First-principles data

compound, symmetry, system, method, remark, ¹⁷O isotropic hyperfine coupling constant [MHz], ¹⁷O anisotropic HFCC A_aniso (A∥ = A_iso + 2A_aniso) [MHz]
HfO2, Pca21, "Sc on Hf's site next to a vacancy of O, charge +2, spin 1/2, on the O site with 3 Hf at a mean 2.10 Å, about C1 symmetry, nucleus: O with 2 Hf at 2.06 to 2.18 Å and 1 Sc at 2.09 Å, 2.73 Å from the atom with the most spin", r2SCAN on HSE06 geometries, the electron may be partly the host's own; in a test radical the isotropic part was over 25% off the all-electron value, -4.78, -5.08